{"compound": "orthorhombic Sb2Se3", "space_group": "Pnma", "system": "temperature: 600, bands: hse06, carriers: electrons, doping: 19", "method": "strained cells' stresses (r2SCAN+rVV10)", "longitudinal (P-wave) modulus fed into AMSET [GPa]": 45}